First-principles data

bare Si0.5Ge0.5(100), with buckled dimers (p(2×2)), surface Ge atom (bonded to Si and 2 Ge; level with the surface's top heavy atom) | r2SCAN+rVV10 (remark: one random arrangement of the alloy) | Ge–Si bond length: 2.46 Å | shortest Ge–Ge bond: 2.52 Å | largest bond length d(Ge–Ge): 2.55 Å